DFT results

With BEEF-vdW, we obtain for Ca3AuSn2 in P4/mmm a V/N of 28 Å3/atom.
Calculations on hexagonal AlZn₄Pt₂Si in P6̄m2, No. 187 with r2SCAN yield a V/N of 15 Å3/atom.
Calculations on cubic Be₄SeO₃ in P4̄3m, No. 215 with r2SCAN+D4 yield a formation enthalpy of -2.1 eV/atom.
Calculations on tetragonal PdNbZr₂ in P4/mmm, No. 123 with r2SCAN yield a resistivity–mean free path product in the basal plane of 8.408 10⁻¹⁶ Ω m² and a (ρλ)_c of 14.99 10⁻¹⁶ Ω m².
With AM05, we obtain for monoclinic Ga₂MoTi₂ in C2/m, No. 12 a formation enthalpy of -0.3 eV/atom.
Calculations on cubic InLa₂Si in Fm3̄m, No. 225 with PBEsol yield a V/N of 27 Å3/atom.
With MS2, we obtain for WIr2 in Cmcm (on the lattice of WNi2) a DOS near EF (about ±0.2 eV) of 0.544 states/eV per atom.
With PBEsol, we obtain for tetragonal SnV₂ in I4/mmm, No. 139 ((100) in-plane biaxial strain of +1%) a lowest zone-centre optic mode frequency (negative when imaginary) of 172.4 1/cm.